Simulation summary

Compound & Space group & Method & Heat of formation [eV per atom] & lab value \\
\hline
trigonal Bi$_{4}$GeSe$_{7}$ & No. 164 & r2SCAN+rVV10 & -0.39 & - \\
tetragonal Sc$_{16}$RuAl$_{47}$ & No. 139 & r²SCAN & -0.49 & - \\
rhombohedral UNBr & No. 166 & r2SCAN+D4 & -1.83 & - \\
ThSnGe & Cmcm & r2SCAN+rVV10 & -0.68 & - \\
orthorhombic Nb$_{2}$Pt$_{3}$ & No. 71 & r2SCAN+rVV10 & -0.72 & - \\
orthorhombic Ta$_{2}$SbO$_{6}$F & No. 74 & r2SCAN+rVV10 & -2.64 & - \\
Mg32WPt16Sn15 & Fmm2 & r²SCAN & -0.55 & - \\
monoclinic ZnAs$_{2}$ & - & r²SCAN & -0.23 & formation enthalpy = -7.6 kcal/mol (298 K) \\
monoclinic TaTeS & No. 11 & r2SCAN+D4 & -0.80 & - \\
tetragonal ZrPd$_{6}$Bi & No. 123 & r2SCAN+rVV10 & -0.54 & - \\
tetragonal Sc$_{9}$In$_{3}$N$_{2}$ & No. 123 & r2SCAN+rVV10 & -1.03 & - \\
trigonal Na$_{2}$Ga$_{4}$O$_{7}$ & No. 162 & r2SCAN+rVV10 & -2.06 & - \\